Computed values

When the junction between NaTaO$_3$ and Ag$_{0.5}$Na$_{0.5}$NbO$_3$ on SrTiO$_3$(001) is calculated with a dielectric-dependent hybrid + spin-orbit coupling, the hole barrier from the first layer into the second is -1.03 eV, the calculated first layer's gap is 4.45 eV and the calculated second layer's gap is 2.49 eV.

We ran r2SCAN+rVV10 with HSE06 band edges on the rhombohedral Al$_2$O$_3$(11$\bar{2}$3)/t-ZrO$_2$(001) interface and found that its valence offset (film less substrate) is 0.661 eV and its conduction offset (film less substrate) is 3.17 eV.

When the junction between β-Ga$_{1.75}$Al$_{0.25}$O$_3$ and β-Ga$_{0.75}$Al$_{1.25}$O$_3$ on β-AlGaO$_3$(010) is calculated with a dielectric-dependent hybrid + spin-orbit coupling (remark: this method failed a lab check: barrier for holes), the hole barrier from the first layer into the second is 0.105 eV.

When the junction between BiScO$_3$ and NaNb$_{0.5}$Ta$_{0.5}$O$_3$ on KTaO$_3$(001) is calculated with a dielectric-dependent hybrid + spin-orbit coupling (remark: this method failed a lab check: barrier for electrons), the electron barrier from the first layer into the second is -0.686 eV.